Task: estimate the r²SCAN+rVV10 result for CF3COOH adsorbed on bare Ir(111) (coverage 0.98 per nm², intact).
Answer: shortest bond length between an O atom of the adsorbate and an Ir atom of the surface 2.05 Å, shortest bond length between an C atom of the adsorbate and an Ir atom of the surface 2.10 Å, largest C-O bond length change upon adsorption 0.179 Å, largest C-F bond length change upon adsorption 0.010 Å and largest C-C bond length change, adsorbed minus free molecule -0.007 Å